According to r2SCAN meta-GGA, Pd5PtZn4 in P4/mmm has a plasma energy ħω_p of 6.14 eV, a Fermi velocity vF (rms) of 8.33 ×10⁵ m/s, a figure of merit ρ0λ of 11.2 ×10⁻¹⁶ Ω m², a minimum plasma frequency of 6.10 eV, a maximum plasma energy ħω_p of 6.22 eV and a ρ0λ along the best axis of 10.8 ×10⁻¹⁶ Ω m².
According to r2SCAN meta-GGA, Co2MnS4 in Imma has a plasma energy ħω_p of 1.80 eV, a Fermi velocity vF (rms) of 2.68 ×10⁵ m/s, a figure of merit ρ0λ of 43.6 ×10⁻¹⁶ Ω m², a minimum plasma frequency of 1.73 eV, a maximum plasma energy ħω_p of 1.84 eV and a ρ0λ along the best axis of 41.8 ×10⁻¹⁶ Ω m².
According to r2SCAN meta-GGA, Sc3CuSi2 in Pnma has a plasma energy ħω_p of 1.87 eV, a Fermi velocity vF (rms) of 2.09 ×10⁵ m/s, a figure of merit ρ0λ of 31.1 ×10⁻¹⁶ Ω m², a minimum plasma frequency of 1.78 eV, a maximum plasma energy ħω_p of 1.93 eV and a ρ0λ along the best axis of 26.8 ×10⁻¹⁶ Ω m².
At the r2SCAN meta-GGA level, Y2IrPd3In2 in P3m1 shows a plasma energy ħω_p of 4.26 eV, a Fermi velocity vF (rms) of 5.07 ×10⁵ m/s, a figure of merit ρ0λ of 15.1 ×10⁻¹⁶ Ω m², a minimum plasma frequency of 3.51 eV, a maximum plasma energy ħω_p of 4.59 eV and a ρ0λ along the best axis of 13.5 ×10⁻¹⁶ Ω m².
According to r2SCAN meta-GGA, Ca2Ni3RhSi4 in P-4m2 has a plasma energy ħω_p of 4.35 eV, a Fermi velocity vF (rms) of 5.44 ×10⁵ m/s, a figure of merit ρ0λ of 14.5 ×10⁻¹⁶ Ω m², a minimum plasma frequency of 2.71 eV, a maximum plasma energy ħω_p of 4.98 eV and a ρ0λ along the best axis of 11.0 ×10⁻¹⁶ Ω m².
At the r2SCAN meta-GGA level, DyFeSi in P4/nmm shows a plasma energy ħω_p of 1.99 eV, a Fermi velocity vF (rms) of 1.81 ×10⁵ m/s, a figure of merit ρ0λ of 26.3 ×10⁻¹⁶ Ω m², a minimum plasma frequency of 1.92 eV, a maximum plasma energy ħω_p of 2.14 eV and a ρ0λ along the best axis of 23.5 ×10⁻¹⁶ Ω m².
According to r²SCAN+rVV10, BaBiAs in P21/m has a plasma energy ħω_p of 3.19 eV, a Fermi velocity vF (rms) of 5.94 ×10⁵ m/s, a figure of merit ρ0λ of 33.9 ×10⁻¹⁶ Ω m², a minimum plasma frequency of 0.83 eV, a maximum plasma energy ħω_p of 4.53 eV and a ρ0λ along the best axis of 19.3 ×10⁻¹⁶ Ω m².
At the r2SCAN meta-GGA level, Cs4AuSe in I4_1/amd shows a plasma energy ħω_p of 1.17 eV, a Fermi velocity vF (rms) of 2.57 ×10⁵ m/s, a figure of merit ρ0λ of 99.0 ×10⁻¹⁶ Ω m², a minimum plasma frequency of 0.72 eV, a maximum plasma energy ħω_p of 1.34 eV and a ρ0λ along the best axis of 77.8 ×10⁻¹⁶ Ω m².
At the r2SCAN meta-GGA level, Ba6NiPd2Au in R3 shows a plasma energy ħω_p of 2.06 eV, a Fermi velocity vF (rms) of 3.10 ×10⁵ m/s, a figure of merit ρ0λ of 39.8 ×10⁻¹⁶ Ω m², a minimum plasma frequency of 1.90 eV, a maximum plasma energy ħω_p of 2.34 eV and a ρ0λ along the best axis of 33.2 ×10⁻¹⁶ Ω m².
At the r2SCAN meta-GGA level, CoIr6Zn in C2/m shows a plasma energy ħω_p of 3.05 eV, a Fermi velocity vF (rms) of 2.74 ×10⁵ m/s, a figure of merit ρ0λ of 16.1 ×10⁻¹⁶ Ω m², a minimum plasma frequency of 2.49 eV, a maximum plasma energy ħω_p of 3.35 eV and a ρ0λ along the best axis of 13.7 ×10⁻¹⁶ Ω m².
According to r2SCAN meta-GGA, CeNi4Si in Cmmm has a plasma energy ħω_p of 3.66 eV, a Fermi velocity vF (rms) of 3.01 ×10⁵ m/s, a figure of merit ρ0λ of 11.8 ×10⁻¹⁶ Ω m², a minimum plasma frequency of 3.16 eV, a maximum plasma energy ħω_p of 4.20 eV and a ρ0λ along the best axis of 9.41 ×10⁻¹⁶ Ω m².
According to r²SCAN+U, CoAlOsO6 in P-31c has a plasma energy ħω_p of 0.53 eV, a Fermi velocity vF (rms) of 1.63 ×10⁵ m/s, a figure of merit ρ0λ of 306 ×10⁻¹⁶ Ω m², a minimum plasma frequency of 0.30 eV, a maximum plasma energy ħω_p of 0.61 eV and a ρ0λ along the best axis of 237 ×10⁻¹⁶ Ω m².
At the r2SCAN meta-GGA level, VCuZnAl in P4mm shows a plasma energy ħω_p of 3.94 eV, a Fermi velocity vF (rms) of 5.44 ×10⁵ m/s, a figure of merit ρ0λ of 17.7 ×10⁻¹⁶ Ω m², a minimum plasma frequency of 3.38 eV, a maximum plasma energy ħω_p of 4.20 eV and a ρ0λ along the best axis of 15.2 ×10⁻¹⁶ Ω m².
According to r2SCAN meta-GGA, YAuSi in Immm has a plasma energy ħω_p of 3.11 eV, a Fermi velocity vF (rms) of 4.47 ×10⁵ m/s, a figure of merit ρ0λ of 26.1 ×10⁻¹⁶ Ω m², a minimum plasma frequency of 2.79 eV, a maximum plasma energy ħω_p of 3.37 eV and a ρ0λ along the best axis of 18.9 ×10⁻¹⁶ Ω m².
At the r2SCAN meta-GGA level, Y4SnPS2 in P2/m shows a plasma energy ħω_p of 3.66 eV, a Fermi velocity vF (rms) of 6.62 ×10⁵ m/s, a figure of merit ρ0λ of 24.9 ×10⁻¹⁶ Ω m², a minimum plasma frequency of 3.60 eV, a maximum plasma energy ħω_p of 3.75 eV and a ρ0λ along the best axis of 24.2 ×10⁻¹⁶ Ω m².
At the r2SCAN meta-GGA level, YFeGa4 in P21/m shows a plasma energy ħω_p of 2.24 eV, a Fermi velocity vF (rms) of 3.35 ×10⁵ m/s, a figure of merit ρ0λ of 35.8 ×10⁻¹⁶ Ω m², a minimum plasma frequency of 1.90 eV, a maximum plasma energy ħω_p of 2.39 eV and a ρ0λ along the best axis of 29.1 ×10⁻¹⁶ Ω m².